Simulation summary

Calculations on Ru5CuGa4 (space group P4/mmm) with PET-OMat-S (machine-learned potential) yield an arithmetic mean of the Voigt and Reuss shear moduli of 80.68 GPa, a VRH Young's modulus of 212.8 GPa, a C11 of 267.1 GPa, a C12 of 161.3 GPa, a C13 of 159.2 GPa and a C33 of 265.9 GPa.

Calculations on tetragonal LiZnBN2 (space group No. 119) with PET-OMAD-S (machine-learned potential) yield an arithmetic mean of the Voigt and Reuss shear moduli of 26.25 GPa, a VRH Young's modulus of 72.11 GPa, a C11 of 128.9 GPa, a C12 of 52.38 GPa, a C13 of 80.83 GPa and a C33 of 216.0 GPa.

Calculations on MgMo5S8 (space group F-43m) with r2SCAN yield an arithmetic mean of the Voigt and Reuss shear moduli of 41.50 GPa, a VRH Young's modulus of 112.6 GPa, a C11 of 183.3 GPa, a C12 of 104.8 GPa and a C44 of 43.03 GPa.

Calculations on hexagonal MoAu2 (space group No. 191) with EAM (force field) yield an arithmetic mean of the Voigt and Reuss shear moduli of 43.31 GPa, a VRH Young's modulus of 120.2 GPa, a C11 of 264.6 GPa, a C12 of 160.3 GPa, a C13 of 122.4 GPa and a C33 of 267.9 GPa.

With HISS, we obtain for hexagonal Sr2AuCuP2 (space group No. 187) an arithmetic mean of the Voigt and Reuss shear moduli of 47.56 GPa, a VRH Young's modulus of 116.7 GPa, a C11 of 166.8 GPa, a C12 of 51.87 GPa, a C13 of 31.31 GPa and a C33 of 102.3 GPa.

With SevenNet-0 (machine-learned potential), we obtain for rhombohedral Li3CuF6 (space group No. 146) an arithmetic mean of the Voigt and Reuss shear moduli of 22.74 GPa, a VRH Young's modulus of 59.70 GPa, a C11 of 90.90 GPa, a C12 of 39.77 GPa, a C13 of 33.07 GPa and a C33 of 85.93 GPa.

With PBEsol, we obtain for orthorhombic EuI2 (space group No. 62) an arithmetic mean of the Voigt and Reuss shear moduli of 9.69 GPa, a VRH Young's modulus of 24.68 GPa, a largest single-site spin moment (m_max) of 6.896 μB, a Poisson's ratio νH in the Hill approximation of 0.274, a longitudinal wave velocity of the polycrystalline aggregate of 2.330 km s⁻¹ and an isotropic aggregate VS of 1.301 km s⁻¹.

With PET-OMat-S (machine-learned potential), we obtain for monoclinic CoPdZrSi2 (space group No. 5) an arithmetic mean of the Voigt and Reuss shear moduli of 69.28 GPa, a VRH Young's modulus of 182.1 GPa, a largest normal-mode wavenumber at the simulation cell's Brillouin-zone center of 515.4 cm⁻¹, an energy relative to the ordered I-4m2 structure of -19.99 meV/atom, a Poisson's ratio νH in the Hill approximation of 0.314 and a longitudinal wave velocity of the polycrystalline aggregate of 6.035 km s⁻¹.

Calculations on Li3NbO4 (space group I-43m) with PBEsol yield an arithmetic mean of the Voigt and Reuss shear moduli of 62.10 GPa, a VRH Young's modulus of 154.5 GPa, a C11 of 152.5 GPa, a C12 of 74.82 GPa and a C44 of 85.05 GPa.

Calculations on orthorhombic Hg4CdSe4Te (space group No. 44) with Stillinger-Weber (force field) yield an arithmetic mean of the Voigt and Reuss shear moduli of 18.92 GPa, a VRH Young's modulus of 50.30 GPa, a Poisson's ratio νH in the Hill approximation of 0.329, a longitudinal wave velocity of the polycrystalline aggregate of 3.102 km s⁻¹, an isotropic aggregate VS of 1.565 km s⁻¹ and a Debye temperature ΘD from the average sound velocity of 169.6 K.

With EAM (force field), we obtain for tetragonal Al5PtNi2 (space group No. 139) an arithmetic mean of the Voigt and Reuss shear moduli of 42.10 GPa, a VRH Young's modulus of 112.2 GPa, a C11 of 155.6 GPa, a C12 of 95.05 GPa, a C13 of 92.55 GPa and a C33 of 135.2 GPa.

With EAM (force field), we obtain for WTi4 (space group C2/m) an arithmetic mean of the Voigt and Reuss shear moduli of 50.83 GPa, a VRH Young's modulus of 135.7 GPa, a Poisson's ratio νH in the Hill approximation of 0.335, a longitudinal wave velocity of the polycrystalline aggregate of 5.352 km s⁻¹, an isotropic aggregate VS of 2.669 km s⁻¹ and a Debye temperature ΘD from the average sound velocity of 343.6 K.

With PET-MAD-S 1.6 (machine-learned potential), we obtain for tetragonal Cu3Sc3SiSe8 (space group No. 81) an arithmetic mean of the Voigt and Reuss shear moduli of 9.35 GPa, a VRH Young's modulus of 26.35 GPa, a C11 of 60.86 GPa, a C12 of 36.92 GPa, a C13 of 46.49 GPa and a C33 of 58.16 GPa.

With GFN1-xTB (tight binding), we obtain for trigonal In6N5As (space group No. 157) an arithmetic mean of the Voigt and Reuss shear moduli of 23.00 GPa, a VRH Young's modulus of 62.21 GPa, a C11 of 102.1 GPa, a C12 of 52.81 GPa, a C13 of 52.12 GPa and a C33 of 115.7 GPa.

Calculations on trigonal SrCd2P2 (space group No. 164) with PBEsol yield an arithmetic mean of the Voigt and Reuss shear moduli of 36.95 GPa, a VRH Young's modulus of 92.14 GPa, a C11 of 122.1 GPa, a C12 of 38.46 GPa and a C13 of 33.17 GPa.

Calculations on tetragonal La3Fe2N6 (space group No. 139) with PET-OMat-S (machine-learned potential) yield an arithmetic mean of the Voigt and Reuss shear moduli of 73.23 GPa, a VRH Young's modulus of 187.5 GPa, a C11 of 227.6 GPa, a C12 of 115.6 GPa, a C13 of 79.07 GPa and a C33 of 275.8 GPa.

With MACE-MPA-0 (machine-learned potential), we obtain for cubic Ti3W5 (space group No. 229) an arithmetic mean of the Voigt and Reuss shear moduli of 65.32 GPa, a VRH Young's modulus of 176.9 GPa, a C11 of 303.6 GPa, a C12 of 151.7 GPa, a C44 of 59.07 GPa and a Poisson's ratio νH in the Hill approximation of 0.354.

With rVV10, we obtain for Sn3Br8 (space group P21/c) an arithmetic mean of the Voigt and Reuss shear moduli of 7.97 GPa, a VRH Young's modulus of 21.09 GPa and a Poisson's ratio νH in the Hill approximation of 0.324.

Calculations on YSc2InC (space group P4/mmm) with MACE-MPA-0 (machine-learned potential) yield an arithmetic mean of the Voigt and Reuss shear moduli of 64.17 GPa, a VRH Young's modulus of 154.7 GPa, a C11 of 178.7 GPa, a C12 of 63.10 GPa, a C13 of 38.84 GPa and a C33 of 155.6 GPa.

Calculations on rhombohedral RaSrSTe (space group No. 160) with PET-MAD-S 1.6+D3(BJ) (machine-learned potential) yield an arithmetic mean of the Voigt and Reuss shear moduli of 18.65 GPa, a VRH Young's modulus of 48.52 GPa, a C11 of 62.68 GPa, a C12 of 25.97 GPa, a C13 of 32.75 GPa and a C33 of 56.38 GPa.

With r2SCAN+rVV10, we obtain for trigonal RhSeBr (space group No. 156) (constrained to the RhTeBr lattice) an arithmetic mean of the Voigt and Reuss shear moduli of 13.26 GPa, a VRH Young's modulus of 30.15 GPa, a C11 of 88.58 GPa, a C12 of 15.21 GPa and a C13 of 0.84 GPa.

Calculations on tetragonal Co3NiCu2 (space group No. 99) with PET-OMat-S (machine-learned potential) yield an arithmetic mean of the Voigt and Reuss shear moduli of 75.17 GPa, a VRH Young's modulus of 196.5 GPa, a C11 of 304.8 GPa, a C12 of 70.61 GPa, a C13 of 138.4 GPa and a C33 of 223.3 GPa.

Calculations on tetragonal Co2RuNi2Al5 (space group No. 99) with SevenNet-l3i5 (machine-learned potential) yield an arithmetic mean of the Voigt and Reuss shear moduli of 63.38 GPa, a VRH Young's modulus of 170.1 GPa, a C11 of 242.8 GPa, a C12 of 153.6 GPa, a C13 of 147.1 GPa and a C33 of 237.6 GPa.

Calculations on cubic Li2PdIn (space group No. 216) with PET-OMat-S (machine-learned potential) yield an arithmetic mean of the Voigt and Reuss shear moduli of 17.07 GPa, a VRH Young's modulus of 46.55 GPa, a C11 of 64.42 GPa, a C12 of 52.88 GPa, a C44 of 33.90 GPa and a Poisson's ratio νH in the Hill approximation of 0.363.